Calculated properties

formula  space group  functional  result
ordered W0.5Mo0.5Cr  P4/mmm, #123  r²SCAN  Fermi-level density of states g(EF) in the presence of SOC 0.46 per eV per atom
PrCuSn  P63/mmc  r²SCAN  Fermi-level density of states g(EF) in the presence of SOC 0.25 per eV per atom
Ta2VRu  P4/mmm, #123  r²SCAN  Fermi-level density of states g(EF) in the presence of SOC 0.43 per eV per atom; cohesive energy with SOC 6.80 eV atom⁻¹
LaSc2MgPt2  P-3m1, #164  r²SCAN  Fermi-level density of states g(EF) in the presence of SOC 0.76 per eV per atom; cohesive energy with SOC 4.92 eV atom⁻¹
SmIrIn2  Cmcm, #63  r²SCAN  Fermi-level density of states g(EF) in the presence of SOC 0.57 per eV per atom
V5WRh2  Amm2, #38  r²SCAN  Fermi-level density of states g(EF) in the presence of SOC 0.93 per eV per atom; cohesive energy with SOC 5.41 eV atom⁻¹
Ce4US5  I4/m  r²SCAN  Fermi-level density of states g(EF) in the presence of SOC 0.86 per eV per atom
HfZrMoCu  F-43m  r²SCAN  Fermi-level density of states g(EF) in the presence of SOC 0.67 per eV per atom
NiPt2Al4  R-3m, #166  r²SCAN  Fermi-level density of states g(EF) in the presence of SOC 0.38 per eV per atom; cohesive energy with SOC 5.11 eV atom⁻¹
SrPd3Sb  Imma, #74  r²SCAN  Fermi-level density of states g(EF) in the presence of SOC 0.37 per eV per atom
La3ScSb5  P63/mcm, #193  r2SCAN+rVV10  Fermi-level density of states g(EF) in the presence of SOC 0.26 per eV per atom
Sc4HfCu5  P4/mmm, #123  r²SCAN  Fermi-level density of states g(EF) in the presence of SOC 0.68 per eV per atom; cohesive energy with SOC 4.39 eV atom⁻¹
CaZn2Sn2  P4/nmm, #129  r²SCAN  Fermi-level density of states g(EF) in the presence of SOC 0.20 per eV per atom
Hf4Fe2Al5  P2/m, #10  r²SCAN  Fermi-level density of states g(EF) in the presence of SOC 0.51 per eV per atom; cohesive energy with SOC 4.95 eV atom⁻¹
IrGa3  Imm2, #44  r²SCAN  Fermi-level density of states g(EF) in the presence of SOC 0.10 per eV per atom
Au4Zn2In  R-3m  r²SCAN  Fermi-level density of states g(EF) in the presence of SOC 0.26 per eV per atom
Zr6AgAu  Pm-3  r²SCAN  Fermi-level density of states g(EF) in the presence of SOC 1.12 per eV per atom
Ca2Pt7GaSi3  I-4m2, #119  r²SCAN  Fermi-level density of states g(EF) in the presence of SOC 0.24 per eV per atom
Hf2Ni2Ir4B  I4/mmm, #139  r²SCAN  Fermi-level density of states g(EF) in the presence of SOC 0.43 per eV per atom; cohesive energy with SOC 6.67 eV atom⁻¹
ordered Ba1.5Sr1.5Au2  Amm2, #38  r²SCAN  Fermi-level density of states g(EF) in the presence of SOC 0.74 per eV per atom
YPt2Ag  P4/mmm  r²SCAN  Fermi-level density of states g(EF) in the presence of SOC 0.15 per eV per atom
AuZn5  Cm, #8  r²SCAN  Fermi-level density of states g(EF) in the presence of SOC 0.18 per eV per atom
Cu2CrTe4  P-42m, #111  r2SCAN+rVV10  Fermi-level density of states g(EF) in the presence of SOC 0.44 per eV per atom
Au6ZnIn  P4/mmm, #123  r²SCAN  Fermi-level density of states g(EF) in the presence of SOC 0.34 per eV per atom